Calculated properties

Within DFT-r2SCAN, the Cu3Au-type PaIr₃ (111) surface is found to have a WF of 4.35 eV.

the intermetallic LiTiBi (001) surface (P4/nmm) was studied in r2SCAN+rVV10, where its WF equals 3.58 eV.

Within DFT-r2SCAN, the intermetallic BaLuPt₂ (010) surface (Pmn2₁) is found to have a WF of 1.78 eV.

Within DFT-r2SCAN, the (0001) face of Hf₂Pb₂B (hafnium lead boride) (P3̄m1) is found to have a WF of 4.89 eV.

The (111) face of Hf₂GaSb₃ (hafnium gallium antimonide) (P4̄m2) was studied in DFT-PBE, where its WF equals 4.36 eV.

the Zr₂Ga₂SiTe (010) surface (Cmcm) was studied in r2SCAN+rVV10, where its WF equals 4.77 eV.

Within r2SCAN+rVV10, the (101̄2) face of BaAlSi (barium aluminum silicide) (P6₃/mmc) is found to have a WF of 3.20 eV.

The (110) surface of BeZnGa6As8 (F-43m) (another cut) was studied in DFT-r2SCAN, where its WF equals 4.79 eV.

Within DFT-PBE, the intermetallic BaCe₄Rh₅ (010) surface (Cmcm) is found to have a WF of 2.01 eV.

Within DFT-r2SCAN, the intermetallic RbCu₄Sn₂ (0001) surface (R3̄m) is found to have a WF of 1.20 eV.

the intermetallic PtBe (110) surface (Pm3̄m) was studied in DFT-r2SCAN, where its WF equals 5.44 eV.

Within r2SCAN+rVV10, the CsCl-type thorium monotelluride (110) surface is found to have a WF of 2.62 eV.

The (101) surface of SrNi2As2 (I4/mmm) (no spin) was studied in DFT-r2SCAN, where its WF equals 4.40 eV.

Within DFT-PBE, the trinickel tetrasulfide (0001) surface (P3̄m1) (non-spin-polarized) is found to have a WF of 5.66 eV.

The (001) face of KRuAs (potassium ruthenium arsenide) (P4/nmm) was studied in r2SCAN+rVV10, where its WF equals 2.08 eV.

Within r2SCAN+rVV10, the (011̄2) face of ZrCu₂P₂ (zirconium copper phosphide) (P3̄m1) is found to have a WF of 4.44 eV.

Within DFT-PBE, the intermetallic LaY (101̄1) surface (P6₃/mmc) is found to have a WF of 3.04 eV.

Within DFT-PBE, the (100) surface of SrAu3Ge (P4/nmm) is found to have a WF of 4.12 eV.

Within DFT-r2SCAN, the intermetallic ReRh (011) surface (Pmma) is found to have a WF of 4.84 eV.

Within DFT-r2SCAN, the intermetallic MgRhAu (001) surface (P4/nmm) is found to have a WF of 4.61 eV.

The (110) face of LaThN₂ (lanthanum thorium nitride) (P4/mmm) was studied in DFT-r2SCAN, where its WF equals 2.05 eV.

the intermetallic SrLaNi₄ (100) surface (F4̄3m) (non-spin-polarized) was studied in r2SCAN+rVV10, where its WF equals 2.69 eV.

Within DFT-PBE, the (10-1) surface of LiBaPtGe (P21/m) is found to have a WF of 2.26 eV.

The (331) surface of Au (Fm-3m) was studied in DFT-r2SCAN, where its WF equals 4.98 eV. Experiment gives Au (Fm-3m) a work function of 5.1 eV (approximate).

Within DFT-r2SCAN, the (110) surface of B2 CoGa (Pm-3m) is found to have a WF of 4.85 eV.

Within DFT-r2SCAN, the intermetallic LiBa₂Pt₂ (111̄) surface (C2/c) is found to have a WF of 2.43 eV.

the intermetallic OsIr (101) surface (Pmma) was studied in DFT-r2SCAN, where its WF equals 4.89 eV.

Within r2SCAN+rVV10, the (001) surface of BaRh2Sb2 (I4/mmm) is found to have a WF of 1.64 eV.

Within r2SCAN+rVV10, the CsCl-type YRh (211) surface is found to have a WF of 3.15 eV.

Within r2SCAN+rVV10, the intermetallic Pa₃In (110) surface (I4/mmm) is found to have a WF of 3.78 eV.

The (111) surface of L12 TiNi3 (Pm-3m) (no spin) was studied in DFT-PBE, where its WF equals 4.87 eV.

Within DFT-r2SCAN, the (100) face of SmPtGe (samarium platinum germanide) (Pnma) is found to have a WF of 2.40 eV.